Simulation summary

Compound & Symmetry & System & Method & Electron effective mass [electron masses] \\
\hline
RuCa$_{2}$H$_{6}$ & Fm$\bar{3}$m & in the Sr$_{2}$RuH$_{6}$ lattice & DFT (PBEsol) & 0.70 \\